First-principles data

At the r2SCAN level, RbTeF5 (No. 62) shows an elastic stiffness C11 of 22.2 GPa, an elastic stiffness C12 of 13.4 GPa, an elastic stiffness C13 of 10.4 GPa, an elastic stiffness C22 of 30.5 GPa, an elastic stiffness C23 of 11.5 GPa and an elastic stiffness C33 of 26.2 GPa.